When the second activated complex formed as water breaks the Si–O bond of Si(OSiH3)2(OH)-OSiH3 (a cluster mimicking SiO2) with the help of H3PO4 in an aqueous medium (3 further explicit waters, etchant at 1 mol/L, associative path; at this point: Si-O breaks and 2 H transfers) is calculated with B3LYP-D4/C-PCM, the interatomic distance r(Si-O) for the bond to the departing group is 1.807 Å and the magnitude of the imaginary wavenumber is 374 1/cm.
When the fourth transition state in the aqueous cleavage of the Si-O bond of SiF3-OB(OH)3⁻ (a cluster model of borosilicate glass) by H3PO4 (3 further explicit waters, etchant at 1 mol/L, associative path; at this point: 2 H transfers) is calculated with B3LYP-D4/C-PCM, the interatomic distance r(Si-O) for the bond to the departing group is 1.846 Å and the magnitude of the imaginary wavenumber is 591 1/cm.
When the first transition state in the aqueous cleavage of the Si-O bond of Si(CH2Cl)(OH)2-OSiH3 (a cluster model of a low-k film or a silane's monolayer) by H3PO4 (3 further explicit waters, etchant at 1 mol/L, associative path; at this point: Si-O forms) is calculated with B3LYP-D4/C-PCM, the interatomic distance r(Si-O) for the bond to the departing group is 1.637 Å, the magnitude of the imaginary wavenumber is 105 1/cm, the internuclear distance of the nascent Si–O bond is 2.176 Å and the attack angle relative to the bond to the leaving group is 81 °.
When the second transition state in the aqueous cleavage of the Si-O bond of SiF2-O in the ring SiF2O(SiH2O) (a cluster model of strained SiO2) by water (3 further explicit waters, in pure water, associative path; at this point: H transfer) is calculated with B3LYP-D4/C-PCM, the interatomic distance r(Si-O) for the bond to the departing group is 1.806 Å and the magnitude of the imaginary wavenumber is 435 1/cm.
We ran B3LYP-D4/C-PCM on the first transition state in the aqueous cleavage of the Si-O bond of Si(OH)3-OSiH3 (a cluster model of SiO2) by acid hydrolysis with H3O⁺ (1 further explicit water, etchant at 1 mol/L, associative path; at this point: Si-O forms and H transfer) and found that its interatomic distance r(Si-O) for the bond to the departing group is 1.757 Å, its magnitude of the imaginary wavenumber is 416 1/cm, its internuclear distance of the nascent Si–O bond is 2.113 Å and its attack angle relative to the bond to the leaving group is 178 °.
We ran B3LYP-D4/C-PCM on the first transition state in the aqueous cleavage of the Si-O bond of Si(CH2NH2)(OH)2-OSiH3 (a cluster model of a low-k film or a silane's monolayer) by HF (3 further explicit waters, etchant at 1 mol/L, associative path; at this point: Si-F forms) and found that its interatomic distance r(Si-O) for the bond to the departing group is 1.664 Å, its magnitude of the imaginary wavenumber is 150 1/cm, its internuclear distance of the nascent Si–F bond is 2.282 Å and its attack angle relative to the bond to the leaving group is 178 °.
When the second transition structure along the aqueous reaction pathway for F⁻-mediated Si–O scission in SiO2 modeled as a Si(OH)3-OSi(OH)3 cluster (3 further explicit waters, etchant at 1 mol/L, associative path; at this point: Si-O breaks) is calculated with B3LYP-D4/C-PCM, the interatomic distance r(Si-O) for the bond to the departing group is 2.353 Å and the magnitude of the imaginary wavenumber is 125 1/cm.
We ran B3LYP-D4/C-PCM on the third transition state in the aqueous cleavage of the Si-O bond of Si(OSiH3)2F-OSiH3 (a cluster model of SiO2) by HF with H3O⁺ (3 further explicit waters, etchant at 1 mol/L, its parts already together, associative path; at this point: Si-O breaks) and found that its interatomic distance r(Si-O) for the bond to the departing group is 2.279 Å and its magnitude of the imaginary wavenumber is 151 1/cm.
When the fourth transition state in the aqueous cleavage of the Si-O bond of SiF3-OSi(OSiH3)3 (a cluster model of SiO2) by HF with H3O⁺ (3 further explicit waters, etchant at 1 mol/L, its parts already together, associative path; at this point: Si-O breaks) is calculated with B3LYP-D4/C-PCM, the interatomic distance r(Si-O) for the bond to the departing group is 2.340 Å and the magnitude of the imaginary wavenumber is 35 1/cm.
We ran B3LYP-D4/C-PCM on the first transition state in the aqueous cleavage of the Si-O bond of Si(NHSiH3)(OSiH3)(OH)-OSiH3 (a cluster model of silicon oxynitride) by HF (3 further explicit waters, etchant at 1 mol/L, associative path; at this point: Si-F forms) and found that its interatomic distance r(Si-O) for the bond to the departing group is 1.647 Å, its magnitude of the imaginary wavenumber is 157 1/cm, its internuclear distance of the nascent Si–F bond is 2.236 Å and its attack angle relative to the bond to the leaving group is 82 °.
We ran B3LYP-D4/C-PCM on the second transition state in the aqueous cleavage of the Si-O bond of SiH2(OH)-OSiH3 (a cluster model of hydrogen silsesquioxane) by acid hydrolysis with H3O⁺ (3 further explicit waters, etchant at 1 mol/L, associative path; at this point: Si-O breaks and H transfer) and found that its interatomic distance r(Si-O) for the bond to the departing group is 2.072 Å and its magnitude of the imaginary wavenumber is 548 1/cm.
We ran B3LYP-D4/C-PCM on the second intermediate in the aqueous cleavage of the Si-O bond of SiF3-OPO(OH)2 (a cluster model of phosphosilicate glass) by water (helped by H3PO4) (3 further explicit waters, etchant at 1 mol/L, associative path; at this point: adduct) and found that its interatomic distance r(Si-O) for the bond to the departing group is 1.682 Å.
When the first intermediate in the aqueous cleavage of the Si-O bond of Si(OH)3-OB(OH)3⁻ (a cluster model of borosilicate glass) by H3PO4 (3 further explicit waters, etchant at 1 mol/L, associative path; at this point: adduct) is calculated with B3LYP-D4/C-PCM, the interatomic distance r(Si-O) for the bond to the departing group is 1.672 Å.
When the first intermediate in the aqueous cleavage of the Si-O bond of SiF3-OSi(OH)3 (a cluster model of SiO2) by water (helped by H2PO4⁻) (3 further explicit waters, etchant at 1 mol/L, associative path; at this point: adduct) is calculated with B3LYP-D4/C-PCM, the interatomic distance r(Si-O) for the bond to the departing group is 1.629 Å.
We ran B3LYP-D4/C-PCM on transition state 2 of the Si(OH)2F-OSiH3 + OH⁻ reaction in aqueous solution (Si–O scission, cluster model of SiO2) (no further explicit waters, etchant at 1 mol/L, associative path; at this point: Si-O breaks) and found that its interatomic distance r(Si-O) for the bond to the departing group is 2.561 Å and its magnitude of the imaginary wavenumber is 113 1/cm.
When the second intermediate in the aqueous cleavage of the Si-O bond of SiF3-OSi(OH)F2 (a cluster model of SiO2) by HF with H3O⁺ (3 further explicit waters, etchant at 1 mol/L, its parts already together, associative path; at this point: adduct) is calculated with B3LYP-D4/C-PCM, the interatomic distance r(Si-O) for the bond to the departing group is 1.708 Å.